Relaxed structures from a DFT study of interstitial H at the perfect 60° dislocation in C (Fd-3m)

They can include metastable forms and reference structures, such as a clean host or a free molecule. Learned potentials proposed many of the starting structures, and made any amorphous part.

The defect in the dipole's cell (C576H, charge +1), relaxed in r2SCAN:
577
Lattice="12.0139 -12.4428 -0.6618 14.2418 12.4428 0.4701 0 0 10.0687" pbc="T T T"
C 17.046 0.351 -0.068
C 12.979 -10.642 0.024
C 14.508 -10.136 0.042
C 10.178 -2.403 0.029
C 14.496 -2.339 0.023
C 11.555 -1.851 -0.009
C 15.925 -1.786 0.027
C 15.685 -0.23 -0.049
C 10.144 -10.102 0.058
C 10.249 -8.561 0.097
C 14.615 -8.583 0.075
C 16.134 -8.088 0.108
C 11.71 -8.05 0.08
C 11.745 -6.506 0.09
C 16.151 -6.504 0.114
C 8.886 -6.011 0.145
C 13.197 -5.985 0.081
C 8.872 -4.509 0.13
C 13.163 -4.43 0.065
C 17.614 -4.362 0.137
C 10.269 -3.95 0.08
C 14.604 -3.898 0.065
C 7.422 -2.123 0.14
C 7.452 -6.495 0.217
C 17.643 -5.973 0.154
C 19.115 -3.785 0.185
C 19.057 -2.16 0.168
C 7.206 -0.683 0.197
C 6.018 -4.048 0.324
C 20.782 -1.668 0.322
C 4.586 -4.477 0.39
C 6.042 -2.591 0.358
C 25.498 -0.262 0.432
C 21.077 -0.124 0.383
C 22.658 0.32 0.446
C 3.331 -1.869 0.52
C 22.92 1.862 0.543
C 3.571 -0.317 0.63
C 0.761 0.254 0.636
C 5.082 0.116 0.694
C 20.24 2.566 0.695
C 20.245 4.027 0.731
C 21.677 4.461 0.667
C 5.44 1.658 0.754
C 18.81 6.478 0.837
C 18.898 2.032 0.857
C 7.201 2.148 0.905
C 7.14 3.774 0.884
C 8.642 4.354 0.931
C 17.397 4.476 0.918
C 8.614 5.966 0.914
C 17.381 5.988 0.907
C 10.333 1.78 1.044
C 11.76 2.333 1.045
C 16.084 2.39 1.029
C 11.653 3.891 1.001
C 15.994 3.933 0.978
C 13.095 4.422 0.999
C 13.063 5.976 0.983
C 10.106 6.497 0.954
C 14.515 6.496 0.972
C 14.551 8.04 0.983
C 10.124 8.082 0.961
C 16.011 8.549 0.965
C 11.644 8.576 0.992
C 11.751 10.129 1.027
C 16.114 10.092 1.006
C 13.281 10.635 1.043
C 9.233 -0.341 1.145
C 10.586 0.222 1.131
C 14.704 1.839 1.072
C 13.516 -0.265 1.182
C 17.916 -0.137 1.239
C 14.908 0.28 1.167
C 10.811 -10.628 1.293
C 12.302 -10.116 1.294
C 12.412 -8.569 1.327
C 13.9 -8.057 1.334
C 13.93 -6.5 1.342
C 10.999 -4.453 1.339
C 15.371 -4.408 1.342
C 12.416 -3.918 1.315
C 12.312 -2.363 1.269
C 16.74 -2.284 1.327
C 9.447 -1.921 1.284
C 13.717 -1.825 1.254
C 19.089 0.673 1.272
C 9.563 -8.034 1.377
C 9.594 -6.515 1.389
C 18.393 -6.504 1.439
C 11.026 -5.992 1.356
C 15.406 -5.981 1.358
C 8.167 -4.052 1.416
C 16.841 -3.857 1.366
C 8.13 -2.585 1.358
C 18.234 -1.686 1.364
C 6.733 -6.006 1.518
C 6.738 -4.53 1.531
C 19.876 -4.32 1.478
C 21.406 -3.822 1.548
C 21.482 -2.247 1.583
C 23.081 -1.774 1.628
C 3.893 -3.946 1.686
C 3.96 -2.428 1.737
C 5.364 -2.014 1.7
C 23.314 -0.232 1.682
C 24.841 0.269 1.701
C 20.508 0.542 1.71
C 22.289 2.417 1.845
C 7.131 -0.624 1.897
C 5.662 -0.499 1.934
C 1.42 -0.276 1.885
C 2.943 0.224 1.91
C 20.868 2.017 1.891
C 22.364 3.935 1.89
C 3.176 1.766 1.961
C 4.771 2.238 2.01
C 4.851 3.813 2.041
C 19.532 4.504 2.044
C 6.382 4.309 2.11
C 19.529 5.985 2.057
C 7.864 6.495 2.148
C 8.037 1.681 2.227
C 18.164 2.461 2.249
C 9.42 3.851 2.22
C 18.127 3.985 2.155
C 10.887 4.402 2.241
C 15.259 4.443 2.236
C 10.853 5.975 2.225
C 15.234 5.982 2.22
C 12.33 6.493 2.239
C 16.666 6.502 2.182
C 12.361 8.05 2.249
C 16.698 8.022 2.198
C 8.34 0.149 2.302
C 12.537 1.816 2.329
C 16.832 1.883 2.299
C 9.518 2.282 2.26
C 13.943 2.354 2.311
C 13.841 3.909 2.264
C 13.85 8.56 2.253
C 13.961 10.108 2.288
C 15.452 10.619 2.288
C 11.347 -0.29 2.424
C 12.736 0.255 2.409
C 12.979 -10.642 2.54
C 14.497 -2.34 2.538
C 11.555 -1.852 2.512
C 15.931 -1.79 2.544
C 15.709 -0.237 2.464
C 17.089 0.348 2.479
C 10.151 -10.101 2.573
C 14.506 -10.134 2.559
C 10.253 -8.559 2.613
C 14.614 -8.583 2.592
C 16.133 -8.087 2.625
C 11.712 -8.049 2.597
C 11.746 -6.505 2.607
C 16.151 -6.504 2.631
C 13.197 -5.984 2.598
C 13.163 -4.43 2.581
C 10.27 -3.952 2.602
C 14.605 -3.899 2.581
C 10.18 -2.405 2.55
C 7.385 -2.043 2.57
C 7.452 -6.497 2.738
C 8.888 -6.014 2.672
C 17.643 -5.973 2.672
C 8.874 -4.516 2.658
C 17.615 -4.362 2.655
C 19.117 -3.785 2.703
C 19.06 -2.157 2.69
C 6.021 -4.027 2.835
C 20.8 -1.669 2.839
C 4.588 -4.466 2.904
C 6.04 -2.553 2.859
C 25.503 -0.262 2.946
C 21.119 -0.127 2.909
C 3.338 -1.87 3.043
C 22.679 0.314 2.951
C 22.932 1.863 3.06
C 3.596 -0.323 3.163
C 5.183 0.117 3.231
C 0.759 0.253 3.151
C 20.223 2.555 3.242
C 21.676 4.459 3.189
C 5.473 1.66 3.277
C 20.241 4.024 3.26
C 7.197 2.142 3.423
C 7.142 3.774 3.404
C 8.642 4.353 3.449
C 17.388 4.496 3.429
C 8.615 5.965 3.432
C 17.378 6 3.413
C 18.811 6.488 3.351
C 18.878 2.032 3.531
C 16.075 2.396 3.548
C 11.651 3.89 3.518
C 15.99 3.941 3.488
C 13.093 4.422 3.515
C 13.062 5.976 3.499
C 10.107 6.496 3.471
C 14.515 6.497 3.488
C 14.551 8.04 3.5
C 10.126 8.08 3.478
C 16.011 8.549 3.482
C 11.646 8.575 3.508
C 11.756 10.126 3.541
C 16.116 10.092 3.526
C 10.539 0.221 3.636
C 10.322 1.777 3.558
C 14.7 1.841 3.583
C 11.755 2.33 3.561
C 13.284 10.633 3.558
C 9.145 -0.362 3.654
C 13.514 -0.264 3.69
C 14.902 0.281 3.679
C 10.816 -10.628 3.811
C 12.304 -10.117 3.811
C 12.413 -8.569 3.845
C 12.417 -3.918 3.832
C 12.313 -2.364 3.785
C 16.733 -2.293 3.845
C 9.428 -1.906 3.792
C 13.717 -1.826 3.769
C 17.907 -0.161 3.806
C 13.9 -8.058 3.851
C 9.568 -8.033 3.895
C 9.598 -6.518 3.907
C 13.929 -6.501 3.86
C 11.028 -5.993 3.873
C 15.405 -5.983 3.876
C 11.002 -4.454 3.856
C 15.369 -4.411 3.86
C 8.149 -4.013 3.918
C 16.836 -3.86 3.884
C 8.094 -2.499 3.859
C 18.214 -1.693 3.881
C 18.394 -6.503 3.957
C 6.734 -5.996 4.031
C 6.735 -4.518 4.043
C 19.878 -4.317 3.996
C 21.41 -3.822 4.065
C 21.496 -2.249 4.099
C 23.093 -1.776 4.143
C 3.9 -3.941 4.205
C 5.408 -2.006 4.226
C 23.337 -0.233 4.195
C 24.85 0.267 4.216
C 20.612 0.495 4.18
C 19.131 0.611 4.2
C 3.981 -2.42 4.259
C 1.417 -0.276 4.397
C 2.933 0.224 4.419
C 20.902 2.011 4.398
C 22.307 2.422 4.361
C 22.373 3.938 4.407
C 5.759 -0.532 4.513
C 3.174 1.767 4.472
C 4.772 2.241 4.523
C 4.851 3.815 4.556
C 6.382 4.311 4.627
C 19.523 4.526 4.559
C 19.528 5.999 4.573
C 18.127 2.58 4.728
C 9.418 3.848 4.737
C 18.093 4.045 4.671
C 10.853 5.974 4.743
C 15.234 5.985 4.737
C 7.865 6.497 4.665
C 16.666 6.506 4.7
C 16.701 8.026 4.715
C 8.037 1.658 4.756
C 12.535 1.817 4.843
C 16.807 1.914 4.811
C 9.517 2.274 4.778
C 13.94 2.356 4.827
C 13.84 3.91 4.78
C 10.887 4.4 4.759
C 15.257 4.446 4.754
C 12.33 6.493 4.756
C 12.361 8.049 4.766
C 13.849 8.56 4.77
C 13.96 10.108 4.804
C 15.449 10.619 4.804
C 11.344 -0.29 4.933
C 8.393 0.106 4.891
C 12.734 0.256 4.917
C 11.554 -1.85 5.024
C 15.662 -0.23 4.97
C 17.015 0.335 4.957
C 12.981 -10.643 5.059
C 10.154 -10.1 5.092
C 14.509 -10.136 5.077
C 10.255 -8.559 5.131
C 14.615 -8.584 5.11
C 16.134 -8.088 5.143
C 11.712 -8.049 5.115
C 11.746 -6.506 5.124
C 16.152 -6.504 5.149
C 13.197 -5.985 5.116
C 13.163 -4.431 5.099
C 10.269 -3.949 5.114
C 14.603 -3.9 5.099
C 10.178 -2.403 5.063
C 14.492 -2.341 5.055
C 15.918 -1.788 5.058
C 8.887 -6.008 5.18
C 17.643 -5.973 5.19
C 8.873 -4.507 5.164
C 17.614 -4.361 5.173
C 19.118 -3.78 5.221
C 19.051 -2.155 5.201
C 7.423 -2.121 5.175
C 7.206 -0.682 5.231
C 7.454 -6.489 5.252
C 4.585 -4.472 5.425
C 6.018 -4.044 5.358
C 6.042 -2.589 5.392
C 20.831 -1.663 5.352
C 21.202 -0.121 5.406
C 25.507 -0.263 5.466
C 22.708 0.31 5.469
C 3.33 -1.869 5.555
C 22.94 1.863 5.576
C 3.57 -0.317 5.665
C 5.082 0.116 5.729
C 0.763 0.253 5.671
C 20.223 2.588 5.729
C 21.679 4.469 5.701
C 5.439 1.658 5.789
C 20.245 4.043 5.765
C 19.05 0.679 5.863
C 7.202 2.148 5.94
C 18.84 2.121 5.934
C 7.14 3.774 5.919
C 8.615 5.966 5.949
C 17.372 6.006 5.942
C 18.807 6.487 5.872
C 11.653 3.892 6.036
C 15.985 3.946 6.01
C 8.642 4.354 5.966
C 13.094 4.424 6.033
C 17.381 4.511 5.953
C 13.063 5.977 6.017
C 10.107 6.497 5.989
C 14.515 6.498 6.006
C 14.551 8.041 6.017
C 10.127 8.08 5.996
C 16.01 8.55 5.999
C 11.647 8.575 6.027
C 16.113 10.092 6.04
C 10.333 1.78 6.078
C 14.693 1.845 6.103
C 11.759 2.334 6.079
C 16.067 2.401 6.061
C 11.759 10.126 6.06
C 13.286 10.633 6.077
C 9.233 -0.341 6.18
C 13.507 -0.263 6.212
C 17.852 -0.11 6.239
C 10.586 0.223 6.166
C 14.892 0.284 6.195
C 10.816 -10.628 6.329
C 12.303 -10.117 6.33
C 12.416 -3.918 6.349
C 12.31 -2.363 6.303
C 9.447 -1.92 6.319
C 13.714 -1.824 6.287
C 12.413 -8.569 6.362
C 13.9 -8.057 6.369
C 9.564 -8.033 6.41
C 9.595 -6.514 6.423
C 13.93 -6.5 6.377
C 11.027 -5.992 6.39
C 15.406 -5.981 6.393
C 10.999 -4.453 6.373
C 15.369 -4.407 6.376
C 16.838 -3.853 6.399
C 8.13 -2.584 6.393
C 16.733 -2.28 6.358
C 18.213 -1.662 6.381
C 18.394 -6.503 6.474
C 19.876 -4.313 6.513
C 8.168 -4.05 6.451
C 6.733 -6.002 6.552
C 6.738 -4.528 6.565
C 21.409 -3.82 6.583
C 21.496 -2.245 6.616
C 20.554 0.531 6.602
C 3.892 -3.944 6.723
C 5.364 -2.014 6.736
C 23.093 -1.775 6.664
C 23.339 -0.232 6.717
C 24.849 0.266 6.739
C 3.96 -2.427 6.773
C 7.131 -0.623 6.932
C 1.42 -0.277 6.922
C 2.942 0.224 6.946
C 20.865 2.005 6.891
C 22.289 2.417 6.867
C 22.366 3.936 6.92
C 5.662 -0.499 6.969
C 3.176 1.766 6.996
C 4.771 2.238 7.044
C 4.851 3.814 7.075
C 6.382 4.31 7.144
C 19.525 4.518 7.075
C 19.528 5.994 7.092
C 18.147 2.526 7.222
C 18.104 4.02 7.186
C 7.865 6.497 7.182
C 16.664 6.508 7.221
C 16.696 8.025 7.236
C 8.341 0.149 7.337
C 8.037 1.681 7.261
C 16.815 1.909 7.323
C 9.519 2.283 7.295
C 13.939 2.357 7.346
C 9.42 3.851 7.255
C 13.839 3.911 7.3
C 10.888 4.403 7.277
C 15.256 4.447 7.273
C 10.853 5.975 7.261
C 15.232 5.985 7.257
C 12.33 6.493 7.275
C 12.361 8.05 7.285
C 13.85 8.56 7.289
C 13.961 10.108 7.325
C 15.452 10.619 7.325
C 12.736 0.256 7.444
C 12.536 1.817 7.365
C 11.555 -1.851 7.547
C 11.347 -0.289 7.46
C 15.687 -0.225 7.484
C 17.056 0.359 7.466
C 12.978 -10.642 7.577
C 10.147 -10.101 7.606
C 14.505 -10.134 7.594
C 10.251 -8.56 7.647
C 14.614 -8.583 7.627
C 11.711 -8.05 7.631
C 11.745 -6.506 7.641
C 13.197 -5.984 7.632
C 13.163 -4.43 7.616
C 10.27 -3.952 7.637
C 14.604 -3.898 7.615
C 10.18 -2.405 7.585
C 14.495 -2.338 7.572
C 7.385 -2.043 7.605
C 15.924 -1.782 7.574
C 16.133 -8.087 7.659
C 16.151 -6.503 7.665
C 8.887 -6.015 7.706
C 17.643 -5.971 7.706
C 8.874 -4.516 7.692
C 17.614 -4.358 7.688
C 19.114 -3.775 7.735
C 19.049 -2.137 7.718
H 19.258 0.189 7.7
C 7.452 -6.497 7.771
C 4.588 -4.466 7.941
C 6.021 -4.027 7.87
C 6.04 -2.553 7.895
C 20.808 -1.655 7.864
C 21.137 -0.113 7.913
C 25.5 -0.262 7.986
C 22.675 0.316 7.976
C 3.338 -1.87 8.079
C 22.925 1.862 8.087
C 3.596 -0.323 8.199
C 0.757 0.254 8.19
C 20.22 2.558 8.242
C 21.675 4.459 8.217
C 5.183 0.117 8.266
C 5.473 1.66 8.311
C 20.242 4.024 8.28
C 18.86 2.053 8.44
C 7.142 3.774 8.439
C 18.811 6.487 8.388
C 7.197 2.142 8.457
C 15.99 3.942 8.527
C 8.642 4.354 8.484
C 17.389 4.496 8.466
C 8.615 5.966 8.466
C 13.062 5.976 8.536
C 17.377 6 8.457
C 10.107 6.497 8.506
C 14.515 6.496 8.525
C 14.551 8.04 8.537
C 10.125 8.083 8.514
C 16.011 8.549 8.519
C 11.645 8.576 8.545
C 10.323 1.776 8.594
C 14.7 1.844 8.62
C 11.756 2.33 8.597
C 16.075 2.398 8.575
C 11.651 3.89 8.554
C 13.094 4.422 8.552
C 11.754 10.128 8.58
C 16.116 10.092 8.563
C 13.282 10.634 8.597
C 9.145 -0.362 8.689
C 13.519 -0.262 8.729
C 10.54 0.221 8.672
C 14.907 0.285 8.712
C 19.081 0.601 8.655
C 10.807 -10.628 8.846
C 12.3 -10.117 8.847
C 12.314 -2.363 8.82
C 9.428 -1.907 8.827
C 13.719 -1.823 8.805
C 17.839 -0.135 8.832
C 12.411 -8.569 8.88
C 13.899 -8.057 8.886
C 9.564 -8.037 8.928
C 9.596 -6.52 8.941
C 13.929 -6.501 8.894
C 11.027 -5.994 8.908
C 15.405 -5.982 8.91
C 11.001 -4.454 8.891
C 15.369 -4.409 8.893
C 12.418 -3.918 8.867
C 16.835 -3.857 8.917
C 8.094 -2.5 8.894
C 16.732 -2.288 8.878
C 18.203 -1.676 8.914
C 18.393 -6.502 8.99
C 19.875 -4.314 9.028
C 8.148 -4.014 8.953
C 6.733 -6.001 9.065
C 6.734 -4.521 9.077
C 21.405 -3.817 9.099
C 21.484 -2.238 9.133
C 3.9 -3.943 9.241
C 23.079 -1.772 9.183
C 23.303 -0.231 9.236
C 20.53 0.521 9.202
C 3.981 -2.421 9.294
C 5.408 -2.007 9.261
C 24.837 0.27 9.257
C 1.416 -0.275 9.433
C 20.874 2.002 9.42
C 22.29 2.413 9.386
C 22.365 3.932 9.438
C 5.759 -0.533 9.547
C 2.933 0.224 9.454
C 3.174 1.767 9.507
C 4.772 2.241 9.557
C 4.851 3.815 9.591
C 19.528 4.51 9.59
C 19.529 5.989 9.606
C 18.15 2.509 9.73
C 18.11 4.005 9.701
C 6.382 4.312 9.661
C 7.864 6.498 9.698
C 16.669 6.5 9.738
C 8.037 1.658 9.79
C 16.819 1.9 9.844
C 9.517 2.274 9.813
C 9.418 3.847 9.772
C 13.842 3.909 9.817
C 10.886 4.4 9.794
C 15.261 4.442 9.79
C 10.852 5.974 9.778
C 15.235 5.982 9.775
C 12.329 6.493 9.792
C 12.36 8.05 9.801
C 16.702 8.023 9.754
C 13.848 8.56 9.806
C 13.959 10.108 9.841
C 15.448 10.619 9.84
C 8.393 0.106 9.925
C 12.538 1.816 9.88
C 13.944 2.354 9.863
C 11.347 -0.291 9.969
C 12.738 0.256 9.954
